Simulation summary

orthorhombic MnZn3O4 (space group Pmn21, #31) | r²SCAN+U | other spins edge below the valence band top 1.16 eV | other spins edge above the conduction band bottom 0.37 eV
triclinic C15H18N2O2 (space group P1, #1) | r²SCAN+rVV10 | mean Bader basin volume (C) 9.3 Å³ | mean Bader basin volume (H) 6.2 Å³ | mean Bader basin volume (O) 16.6 Å³ | mean Bader basin volume (N) 13.2 Å³